First-principles data

When the vapor-phase conversion of InF3 and AlH3 into InHF2 and AlH2F by exchange of ligands is calculated with ωB97X-D3(BJ), the In-H bond length in the first product (bond formed by the reaction) is 1.68 Å, the Mayer bond index for the In-H bond formed in the first product is 0.96, the Hirshfeld charge of In in the first product is 0.80 e, the distance between the newly bonded Al and F atoms in the second product is 1.66 Å, the MBO of the newly formed Al–F bond in product 2 is 1.08 and the q(Al) (Hirshfeld, second product) is 0.61 e. When the gas-phase ligand exchange InF3 + AlH(CH3)2 → InHF2 + Al(CH3)2F is calculated with ωB97X-D3(BJ), the In-H bond length in the first product (bond formed by the reaction) is 1.68 Å, the Mayer bond index for the In-H bond formed in the first product is 0.96, the Hirshfeld charge of In in the first product is 0.80 e, the distance between the newly bonded Al and F atoms in the second product is 1.67 Å, the MBO of the newly formed Al–F bond in product 2 is 1.06 and the q(Al) (Hirshfeld, second product) is 0.65 e. When gaseous InH2Me⁺ (doublet, cation of: dihydrido(methyl)indium) is calculated with ωB97X-D3(BJ), the distance from central In to ligand H is 1.666 Å, the d(In–C) is 2.565 Å, the narrowest C–In–H angle is 97 deg, the max. bond angle C-In-H is 98 deg and the hydrogen–indium–hydrogen angle is 166 deg. We ran PBE0-D3(BJ) on gaseous InHF2 and found that its distance from the central In to the ligand H atom is 1.682 Å, its distance from the central In to the ligand F atom is 1.935 Å, its central In atomic charge from intrinsic atomic orbitals is 1.37 e and its net Bader charge on the In center is 1.69 e. We ran ωB97X-D3(BJ) on gaseous InH3 (name: indium trihydride) and found that its distance from central In to ligand H is 1.719 Å and its hydrogen–indium–hydrogen angle is 120 deg. When gaseous InH(OH)⁺ (singlet, cation of: hydrido(hydroxo)indium) is calculated with ωB97X-D3(BJ), the distance from central In to ligand H is 1.638 Å, the d(In–O) is 1.881 Å and the θ_H-In-O is 174 deg. We ran PBE0-D3(BJ) on gaseous InH2(nPr) and found that its distance from the central In to the ligand H atom is 1.733 Å, its distance from the central In to the ligand C atom is 2.168 Å, its central In atomic charge from intrinsic atomic orbitals is 0.66 e and its net Bader charge on the In center is 1.13 e. When gaseous InHCl2 (name: dichlorohydridoindium) is calculated with ωB97X-D3(BJ), the d(In–H) is 1.689 Å, the distance from central In to ligand Cl is 2.304 Å, the chlorine–indium–chlorine angle is 112 deg and the θ_Cl-In-H is 124 deg. When gaseous [InH2Cl]2 is calculated with PBE0-D3(BJ), the distance from the central In to the ligand H atom is 1.701 Å, the distance from the central In to the ligand Cl atom is 2.558 Å, the central In atomic charge from intrinsic atomic orbitals is 0.67 e, the net Bader charge on the In center is 1.28 e and the separation of the two central atoms is 3.701 Å. When gaseous InH2(CF3) is calculated with PBE0-D3(BJ), the distance from the central In to the ligand H atom is 1.714 Å, the distance from the central In to the ligand C atom is 2.229 Å, the central In atomic charge from intrinsic atomic orbitals is 0.68 e and the net Bader charge on the In center is 1.19 e. We ran ωB97X-D3(BJ) on gaseous InH(NMe2) (name: (dimethylamido)hydridoindium) and found that its distance from central In to ligand H is 1.755 Å, its d(In–N) is 2.026 Å and its θ_H-In-N is 115 deg. We ran PBE0-D3(BJ) on gaseous InH2(NiPr2) and found that its distance from the central In to the ligand H atom is 1.713 Å, its distance from the central In to the ligand N atom is 2.024 Å, its central In atomic charge from intrinsic atomic orbitals is 0.63 e and its net Bader charge on the In center is 1.22 e. When gaseous InHI2 (name: hydridodiiodoindium) is calculated with ωB97X-D3(BJ), the d(In–H) is 1.699 Å, the distance from central In to ligand I is 2.607 Å, the θ_H-In-I is 123 deg and the iodine–indium–iodine angle is 115 deg. When gaseous InH2(NEt2)⁺ (doublet, cation of: (diethylamido)dihydridoindium) is calculated with ωB97X-D3(BJ), the distance from central In to ligand H is 1.683 Å, the d(In–N) is 2.222 Å, the hydrogen–indium–hydrogen angle is 148 deg and the θ_H-In-N is 106 deg. We ran ωB97X-D3(BJ) on gaseous InH(NMe2)2⁻ (doublet, anion of: bis(dimethylamido)hydridoindium) and found that its distance from central In to ligand H is 1.802 Å, its min. In-N distance (centre to ligand) is 2.126 Å, its longest In(center)–N(ligand) distance is 2.139 Å, its narrowest H–In–N angle is 106 deg, its max. bond angle H-In-N is 112 deg and its nitrogen–indium–nitrogen angle is 99 deg. When gaseous InH2Me is calculated with PBE0-D3(BJ), the distance from the central In to the ligand H atom is 1.732 Å, the distance from the central In to the ligand C atom is 2.153 Å, the central In atomic charge from intrinsic atomic orbitals is 0.71 e and the net Bader charge on the In center is 1.15 e.